Mg3Ag3Sn (P63/m), neutral Sn vacancy, 28-atom cell by optB88-vdW → electronic density of states near the Fermi level (within about 0.4 eV) 0.334 states/eV per atom
MgCu2-type LaAl$_2$, cadmium at the aluminum position (CdAl), 1 in 32 by HSE06 hybrid DFT → electronic density of states near the Fermi level (within about 0.4 eV) 0.449 states/eV per atom
hexagonal Sc$_3$Co$_2$In$_4$ (P$\bar{6}$), iron at the cobalt position (FeCo) (6-fold site), 1 in 6 by SOGGA11 → electronic density of states near the Fermi level (within about 0.4 eV) 0.671 states/eV per atom, spin polarization P close to the Fermi level -16.83 %, cell spin magnetic moment 2.174 Bohr magnetons, largest on-site spin moment 1.954 Bohr magnetons
orthorhombic La$_2$Zn$_4$Al$_3$Si (C222), magnesium at the zinc position (MgZn) (site 2 of 3), 1 in 12 by r2SCAN meta-GGA → electronic density of states near the Fermi level (within about 0.4 eV) 0.272 states/eV per atom
Sc4RhPd2In (R-3m) by r²SCAN+SOC → electronic density of states near the Fermi level (within about 0.4 eV) 0.583 states/eV per atom
tetragonal PdNiGe (P4/nmm), neutral helium at an interstitial site ($\mathrm{He_{i}}$), 24-atom cell by HSE03 → electronic density of states near the Fermi level (within about 0.4 eV) 0.173 states/eV per atom
LaZrPd6 (P4/mmm), neutral Zr vacancy, 32-atom cell by DFT (PBEsol) (remark: doubtful) → electronic density of states near the Fermi level (within about 0.4 eV) 0.551 states/eV per atom
Nb4N5 (I4/m), Sn substituting for Nb, 1 in 16 by r2SCAN meta-GGA → electronic density of states near the Fermi level (within about 0.4 eV) 0.202 states/eV per atom
SrAu6Ga2 (C2/m), neutral Au-on-Sr antisite, 36-atom cell by DFT (PBEsol) → electronic density of states near the Fermi level (within about 0.4 eV) 0.342 states/eV per atom
corundum-type Ti$_2$O$_3$ (R$\bar{3}$c), antimony at the titanium position (SbTi), 1 in 16 by DFT (PBEsol) → electronic density of states near the Fermi level (within about 0.4 eV) 0.553 states/eV per atom
tetragonal RhNiCu$_6$ (P4/mmm), neutral copper vacancy (VCu) (next to 8 Cu and 4 Ni), 32-atom cell by HSE06 hybrid DFT → electronic density of states near the Fermi level (within about 0.4 eV) 0.412 states/eV per atom
NiSi2 (I4/mmm), neutral Ni-on-Si antisite, under -0.75% of biaxial strain in the (001) plane, 24-atom cell by DFT-LDA → electronic density of states near the Fermi level (within about 0.4 eV) 0.310 states/eV per atom
TiMoCN (P63mc), neutral Mo-on-Ti antisite, 32-atom cell by r²SCAN-L → electronic density of states near the Fermi level (within about 0.4 eV) 0.518 states/eV per atom, spin polarization P close to the Fermi level -5.09 %, cell spin magnetic moment 5.777 Bohr magnetons, largest on-site spin moment 0.567 Bohr magnetons
cubic ZrNbMn$_4$ (F$\bar{4}$3m), neutral niobium vacancy (VNb), 24-atom cell by HSE06 hybrid DFT → electronic density of states near the Fermi level (within about 0.4 eV) 0.485 states/eV per atom, spin polarization P close to the Fermi level -9.00 %, cell spin magnetic moment 44.23 Bohr magnetons, largest on-site spin moment 3.492 Bohr magnetons
rhombohedral LaCuO$_3$ (R$\bar{3}$c), calcium at the lanthanum position (CaLa), 1 in 8 by vdW-DF3-opt2 → electronic density of states near the Fermi level (within about 0.4 eV) 0.239 states/eV per atom
rhombohedral Ti$_2$InS (R3m) by MS0 → electronic density of states near the Fermi level (within about 0.4 eV) 0.707 states/eV per atom
Pd5Se8 (I-4m2), neutral Pd-on-Se antisite (3-fold site), 26-atom cell by DFT-LDA → electronic density of states near the Fermi level (within about 0.4 eV) 0.476 states/eV per atom
hexagonal MgNiP (P6$_3$/mmc), selenium at the phosphorus position (SeP), 1 in 8 by rVV10 → electronic density of states near the Fermi level (within about 0.4 eV) 0.453 states/eV per atom
Y-124 (Ba$_2$YCu$_4$O$_8$) by HSE12s → electronic density of states near the Fermi level (within about 0.4 eV) 0.160 states/eV per atom
cubic perovskite BaMoO$_3$, lanthanum at the barium position (LaBa), 1 in 8 by r2SCAN meta-GGA → electronic density of states near the Fermi level (within about 0.4 eV) 0.405 states/eV per atom
Ca2GaAl (Cmcm), neutral Al vacancy, 32-atom cell by HSE06 hybrid DFT → electronic density of states near the Fermi level (within about 0.4 eV) 0.463 states/eV per atom
tetragonal La$_2$AuCu$_2$ (P4/mbm), cobalt at the copper position (CoCu), 1 in 12 by r2SCAN meta-GGA → electronic density of states near the Fermi level (within about 0.4 eV) 0.710 states/eV per atom
Hf5Te4 (I4/m) by N12 → electronic density of states near the Fermi level (within about 0.4 eV) 0.592 states/eV per atom
HfTi4Se8Te2 (P-3m1), neutral Ti interstitial, 45-atom cell by HSE06+D3(BJ) → electronic density of states near the Fermi level (within about 0.4 eV) 0.289 states/eV per atom